| formula | space group | theory | result |
|---|---|---|---|
| rhombohedral CsPaAt6 | R-3m, #166 | r²SCAN+rVV10 | E_hull 2 meV atom⁻¹; mass density 6.64 g cm⁻³; formation energy per atom including spin-orbit coupling -0.914 eV atom⁻¹ |
| niter (nitrate of potash) | - | r2SCAN | electron density-of-states effective mass 2.2 m0; N_c at 300 K 8.1e+19 cm^-3; energy difference between the first and second conduction bands 0.12 eV; effective mass of a hole (m*_h) 6.7 m0; hole DOS effective mass 11 m0; effective density of states in the valence band at 300 K 9e+20 cm^-3 |